Calculated properties

We ran r2SCAN on intermetallic ScNbMn4 (R3m) and found that its volume is 15.6 Å³/atom.

We ran r2SCAN on NaPbP3O9 (P-1) and found that its electrons per atom (filled shells, Pb 6s) is 1.9, its band centre from the valence band top (filled shells, Pb 6s) is -4.43 eV, its electrons per atom (filled shells, Pb 6p) is 0.8, its band centre from the valence band top (filled shells, Pb 6p) is -3.82 eV, its electrons per atom (filled shells, P 3p) is 1.1 and its band centre from the valence band top (filled shells, P 3p) is -5.86 eV.

When NbIrSe4 (Pmn21) is calculated with r²SCAN+rVV10, the elastic constant (C11) is 161 GPa, the elastic constant (C12) is 37.9 GPa, the elastic constant (C13) is 19.3 GPa, the elastic constant (C22) is 145 GPa, the elastic constant (C23) is 16.3 GPa and the elastic constant (C33) is 40.4 GPa.

When intermetallic FeNi3Cu4 (C2/m) is calculated with r2SCAN, the plasma frequency is 4.54 eV, the rms Fermi velocity is 4.03 ×10⁵ m/s, the resistivity times mean free path is 10.3 ×10⁻¹⁶ Ω m², the lowest plasma frequency is 3.72 eV, the highest plasma frequency is 5.21 eV and the resistivity times mean free path along best axis is 7.28 ×10⁻¹⁶ Ω m².